Computed values

Crystal; System; Theory; Remark; Solution energy (taking up monoclinic ZrO2 and giving off monoclinic HfO2) [eV per Zr]; ΔE_vac(doped) − ΔE_vac(undoped) with ΔE_vac taken as dopant-side face minus far face [eV]
slab model of the monoclinic HfO2 (001) surface (P21/c, free-standing, 6 cation layers); 2×1 cell, bare, doped with 1 Zr for Hf per 53 Å² cell, dopants in the outermost cation layer; r2SCAN+rVV10; not checked against measurements; -0.195; -0.07